| compound | space group | system | method | result |
|---|---|---|---|---|
| triclinic AgNi(SO4)F | P-1 | - | r²SCAN+U | electron mass (at 20° from b) 12 m_e; electron mass (at 16° from [111]) 28 m_e; electron mass (at 8° from [10−1]) 48 m_e |
| Ba2RuO3 | Immm | - | DFT (r2SCAN) | gap slope with pressure -14.0 meV/GPa; computed gap slope with log volume 1.35 eV; computed least direct gap slope with log volume 4.37 eV; log moment slope with log volume 1.05; hydrostatic bulk modulus 96.1 GPa |
| tetragonal BaHfPt | P4/nmm | - | DFT (r2SCAN) | plasma frequency 3.48 eV; rms Fermi velocity 3.68 ×10⁵ m/s; resistivity times mean free path 15.7 ×10⁻¹⁶ Ω m²; lowest plasma frequency 3.12 eV; highest plasma frequency 3.64 eV; resistivity times mean free path along best axis 14.4 ×10⁻¹⁶ Ω m² |
| tetragonal Ra2CuAmO6 | I4/mmm | - | r²SCAN+U | mean Bader charge (Ra) 1.64 e; mean Bader charge (Cu) 1.21 e; mean Bader charge (Am) 2.43 e; mean Bader charge (O) -1.15 e |
| hexagonal Sc3Ru3Ge2P | P-62m | Mössbauer hyperfine parameters of 99Ru | DFT (r2SCAN) | isomer shift against Ru metal (Ru) -0.40 mm/s; quadrupole coupling (Ru) 0.55 mm/s; field gradient Vzz (Ru) 7.16 ×10²¹ V/m²; field gradient's asymmetry (Ru) 0.46 |
| tetragonal NbPd8 | I4/mmm | - | DFT (r2SCAN) | electrons per atom (filled shells, Nb 4d) 3.8; band centre from the Fermi level (filled shells, Nb 4d) -3.34 eV; electrons per atom (filled shells, Pd 4d) 9.3; band centre from the Fermi level (filled shells, Pd 4d) -2.82 eV |
| monoclinic Np2O5 | P2/c | - | r²SCAN+U | sizes of spin moments (with spin-orbit coupling, Np) 1.56 μB; net spin moment (with spin-orbit coupling) 3.78 μB per formula unit |
| orthorhombic Ba3Au4Bi4 | Immm | - | r²SCAN+rVV10 | reflectance (450 nm) 47 %; reflectance (550 nm) 50 %; reflectance (633 nm) 52 %; reflectance (650 nm) 52 % |